At the PBEsol on HSE06 geometries level, the Ti interstitial in GaN (charge +3, spin 1/2, about Cs symmetry, nucleus: Ga with 4 N at 1.91 to 2.01 Å, 2.81 Å from the atom with the most spin) shows a quadrupole coupling eQVzz/h of ⁶⁹Ga of 24.1 MHz and a net spin on the atom (in its Voronoi cell) of 0.010 electrons.